DFT results

Crystal	Symmetry	System	Method	Remark	Result
orthorhombic ScAgZrS$_4$	No. 74	-	HSE03	-	computed widest gap in the density of states around E$_F$ 1.254 eV; computed HOMO-LUMO energy gap ΔE$_{HL}$ 1.254 eV
orthorhombic Sc$_3$NiCu$_2$	No. 65	(010) face, thickness t = 6.7 Å	DFT (PBEsol)	-	surface energy σ 1.47 J/m2
rhombohedral VP$_2$S$_6$	No. 146	two-dimensional crystal, 2L	r2SCAN+D3(BJ)	-	magnetization M 0.11 μB/atom
hexagonal NaGeSb	No. 186	-	DFT (PBEsol)	-	bulk elastic modulus 30 GPa
Sc$_3$BiTe$_2$	-	film with its surfaces parallel to the (001) planes, around 12 Å in thickness, indices relative to the ordered structure's axes	DFT (PBEsol)	-	work function φ 3.36 eV
hexagonal Ti$_4$AuGaC$_2$	No. 187	(11$\bar{2}$0) face, thickness t = 4.6 Å	DFT (r2SCAN)	-	mean NN distance 2.214 Å; slab thickness d between the centres of the outermost atoms 3.407 Å; closest atom–atom distance 1.978 Å
hexagonal Sc$_2$TiB$_6$	No. 191	-	BLYP	doubtful: it includes the strain energy of another functional's geometry	formation energy -0.83 eV/atom
orthorhombic Ru$_3$CuAl$_6$	No. 38	neutral antisite Al on the Ru sublattice (AlRu) (next to 9 Al, 4 Cu and 1 Ru), 30-atom cell, μ$_i$ = μ$_i$(pure element)	hybrid DFT (HSE06)	doubtful: it includes the strain energy of another functional's geometry	energy of formation 1.82 eV
cubic NaBaSrO$_6$I	No. 216	-	DFT (PBEsol)	-	Voigt–Reuss–Hill shear modulus 44.67 GPa; Young's modulus E in the Hill approximation 114.6 GPa; highest Gamma-point phonon wavenumber of the calculated cell 728.0 cm^-1; ν (Hill average) 0.282; speed of sound (longitudinal, polycrystalline) 5.162 km s⁻¹; polycrystalline transverse sound velocity 2.843 km s⁻¹
orthorhombic Mg$_2$CdS$_2$Se	No. 36	Au-on-Mg substitution (AuMg), 1 of 12 replaced	DFT (PBEsol)	doubtful: the moment doesn't fit the electron count, so bands are partly filled on this k-mesh	M$_{tot}$ per cell 0.754 Bohr magnetons; max. atomic spin moment m$_s$ 0.171 Bohr magnetons
orthorhombic Ti$_2$MoGe$_2$Si$_4$	No. 21	(001) face, thickness t = 19.6 Å	r2SCAN+SOC	-	D(E) averaged from about 0.2 eV below to about 0.2 eV above E$_F$ 0.526 states/eV per atom
CaZn2Bi2	P-3m1	(10-11) surface, 3.5 Å film	vdW-DF3-opt1	doubtful: it includes the strain energy of another functional's geometry	surface energy σ 0.47 J/m2
MgIr3	I4/mmm	neutral H interstitial, 32-atom cell	AM05	-	D(E) averaged from about 0.4 eV below to about 0.4 eV above E$_F$ 0.658 states/eV per atom
ZnAlNO	Pca21	(100) surface, 11.0 Å film	DFT (LDA)	doubtful: it includes the strain energy of another functional's geometry	surface energy σ 1.74 J/m2
rhombohedral Sr$_3$Au$_2$	No. 148	In-on-Au substitution (InAu), 1 of 12 replaced	DFT (PBEsol)	-	substitution energy E$_{sub}$ 0.98 eV
tetragonal Zr$_2$PtNi$_2$	No. 127	Pd-on-Pt substitution (PdPt), 1 of 6 replaced	DFT (r2SCAN)	-	substitution energy E$_{sub}$ 0.79 eV